DFT results

Task: estimate the RPBE result for the Σ7 (111) twist grain boundary in rock-salt TiN (remark: not checked against measurements).
Answer: work of separation 3.42 J/m²

Q: What does DFT (r2SCAN) give for a Ga atom (bonded to 4 O; 2.81 Å from the defect) at interstitial H (charge -1; as a hydroxyl; nearest metals In at 2.6 Å, In at 2.7 Å, Ga at 2.8 Å, In at 2.8 Å and In at 3.0 Å) in melt-quenched amorphous InGaZnO₄ (quench rate 270 K/ps) (remark: such values missed their lab check; a learned potential made the glass; metals trap two of the electrons, and in HSE06 such forms are almost never as stable as charge +1; includes a lasting rearrangement of the glass)?
A: The quadrupole coupling C_Q of ⁷¹Ga is 17.5 MHz and the field-gradient asymmetry η is 0.18.

Q: What does PBEsol ΔSCF on r2SCAN+rVV10 geometries give for a surface Si atom (bonded to 3 C, and to O of the adsorbate; level with the adsorbate-free surface's top heavy atom) beside reacted N2O (split into N2 (with no bond to the surface) and OH (with H from the slab, on Si)) on 4H-SiC(0001), with one H on each top Si atom (coverage 1.02 per nm²) (remark: other products may be lower)?
A: The core-level Si 2p3/2 binding energy (from the vacuum level of the adsorbate-free surface, calibrated to one measured line) is 105.90 eV and the core-level Si 2p3/2 binding-energy shift (relative to the substrate's own line) is 0.32 eV.

Q: What does r2SCAN+rVV10 give for a freestanding (111)-oriented ZrO₂ thin film 5 cation layers thick, cut from the ferroelectric orthorhombic Pca2_1 phase (polar axis along c, each face with 1 extra O in peroxide form per 46 Å² surface cell) (remark: not checked against measurements; it may have no barrier to the lower form; only metastable)?
A: The vacuum level at the polarization's positive face minus that at its negative face is -1.87 eV and the change in ionisation energy from the bare film (from the bulk band edge, mean of both faces) is 0.03 eV.

Q: What does PBEsol + Landauer transport give for the hcp Ru(0001) / 7 atomic planes of bcc Mo(110) / hcp Ru(0001) junction (listed from the bottom up, matched at 15:14:15 surface cells, strained by up to 1.8%, each crystal's close-packed rows turned from the last one's by 11° then 11°) (remark: the same calculation in r2SCAN missed its lab check on sharp joins of pure metals; an idealized interface)?
A: The specific resistance is 1.44 fΩ m², the mean electron reflection probability is 70.4 % and the Landauer conductance per area is 0.4903 ×10¹⁵ S/m².

Task: estimate the DFT (r2SCAN) result for oxygen vacancy in amorphous In–Ga–O (In:Ga = 1:5) (average for O sites with 4 Ga nearest neighbors) (remark: a learned potential made the glass; not checked against measurements).
Answer: energy relative to the average O site (charge +2) -0.26 eV

Task: estimate the TASK result for NbPd2 in Immm (remark: not checked against measurements).
Answer: ballistic conductance per area (across the (001) plane) 0.594 ×10¹⁵ S/m², ballistic conductance per area (across the (100) plane) 1.04 ×10¹⁵ S/m², ballistic conductance per area (across the (010) plane) 0.901 ×10¹⁵ S/m², ballistic conductance per area (across the (110) plane) 1.01 ×10¹⁵ S/m², ballistic conductance per area (across the (101) plane) 1.02 ×10¹⁵ S/m² and ballistic conductance per area (across the (011) plane) 0.857 ×10¹⁵ S/m²

Q: What does PBEsol on r2SCAN geometries give for shear displacement of 1/2[110] across the (001) slip plane in Au in #225 (remark: not checked against measurements)?
A: The unstable stacking fault energy (relaxed only along the normal) is 358 mJ/m².